DFT results

Nb2MoPd (P4/mmm)
functional: hybrid DFT (HSE06)
remark: without LO-TO splitting
highest-frequency Γ mode without LO–TO splitting: 256 cm^-1

K₃AgO₂ (Ibam, No. 72)
functional: MACE-MPA-0 (machine-learned potential)
remark: without LO-TO splitting
highest-frequency Γ mode without LO–TO splitting: 388 cm^-1

Ti2WIn (P4/mmm)
functional: vdW-DF3-opt2
remark: without LO-TO splitting
highest-frequency Γ mode without LO–TO splitting: 283 cm^-1

Cs₂GeCl₅Br (I4mm, No. 107), +1.6% [110] uniaxial strain
functional: hybrid DFT (HSE06)
remark: without LO-TO splitting
highest-frequency Γ mode without LO–TO splitting: 306 cm^-1

stannite Cu₂ZnGeTe₄
functional: DFT (r2SCAN)
remark: without LO-TO splitting
highest-frequency Γ mode without LO–TO splitting: 223 cm^-1

Ga₄SiGe₃O₁₄ (R3̄m, No. 166), constrained to the In₄SiGe₃O₁₄ lattice
functional: DFT (r2SCAN)
remark: without LO-TO splitting
highest-frequency Γ mode without LO–TO splitting: 852 cm^-1

Sc₂Mg (Cmcm, No. 63)
functional: PET-OMat-S (machine-learned potential)
remark: without LO-TO splitting
highest-frequency Γ mode without LO–TO splitting: 248 cm^-1

NiLi (Pm3̄m, No. 221)
functional: DFT (LDA)
remark: without LO-TO splitting
highest-frequency Γ mode without LO–TO splitting: 467 cm^-1

Sr2ScBiO6 (I4/m)
functional: MACE-MPA-0 (machine-learned potential)
remark: without LO-TO splitting
highest-frequency Γ mode without LO–TO splitting: 689 cm^-1

Zn₂TeSe (Cm, No. 8), under biaxial strain of +2.4% in the (001) plane
functional: DFT (r2SCAN)
remark: without LO-TO splitting
highest-frequency Γ mode without LO–TO splitting: 231 cm^-1

Y₃Te₂Se (P3̄m1, No. 164)
functional: DFT (r2SCAN)
remark: without LO-TO splitting
highest-frequency Γ mode without LO–TO splitting: 199 cm^-1

K₂PtS₂ (Cmc2₁, No. 36), under 3 GPa
functional: DFT (r2SCAN)
remark: without LO-TO splitting
highest-frequency Γ mode without LO–TO splitting: 368 cm^-1

B₃P₂Sb (Imm2, No. 44)
functional: DFT (PBEsol)
remark: without LO-TO splitting
highest-frequency Γ mode without LO–TO splitting: 791 cm^-1

ZrTeHBr (R3m, No. 160)
functional: BEEF-vdW
remark: without LO-TO splitting
highest-frequency Γ mode without LO–TO splitting: 1017 cm^-1

Au₂AlGaS₄ (I4̄, No. 82), constrained to the Ag₂AlGaS₄ lattice
functional: DFT (r2SCAN)
remark: without LO-TO splitting
highest-frequency Γ mode without LO–TO splitting: 417 cm^-1

BiGaS₃ (P2₁/m, No. 11)
functional: DFT (PBEsol)
remark: without LO-TO splitting
highest-frequency Γ mode without LO–TO splitting: 405 cm^-1

Ba₃OS₂ (P3̄m1, No. 164)
functional: MACE-MPA-0 (machine-learned potential)
remark: without LO-TO splitting
highest-frequency Γ mode without LO–TO splitting: 295 cm^-1

Mg₅SSe₃Te (R3m, No. 160)
functional: SevenNet-l3i5 (machine-learned potential)
remark: without LO-TO splitting
highest-frequency Γ mode without LO–TO splitting: 349 cm^-1

Ir2RhAl3 (Cmmm)
functional: PET-OMat-S (machine-learned potential)
remark: without LO-TO splitting
highest-frequency Γ mode without LO–TO splitting: 349 cm^-1

Al₇As₄Sb₃ (R3m, No. 160)
functional: DFT (PBEsol)
remark: without LO-TO splitting
highest-frequency Γ mode without LO–TO splitting: 371 cm^-1

HgCd₄SeTe₄ (R3m, No. 160), under biaxial strain of +0.75% in the (0001) plane
functional: Stillinger-Weber (force field)
remark: without LO-TO splitting
highest-frequency Γ mode without LO–TO splitting: 232 cm^-1

NbW₅V₂ (I4/mmm, No. 139)
functional: DFT (PBEsol)
remark: without LO-TO splitting
highest-frequency Γ mode without LO–TO splitting: 295 cm^-1

HfZrS₃Te (Cm, No. 8), +1.5% biaxial (100) strain at constant perpendicular cell length
functional: r²SCAN+D3(BJ)
remark: without LO-TO splitting
highest-frequency Γ mode without LO–TO splitting: 307 cm^-1

GeSiC (P3m1, No. 156), under 9 GPa
functional: DFT (r2SCAN)
remark: without LO-TO splitting
highest-frequency Γ mode without LO–TO splitting: 780 cm^-1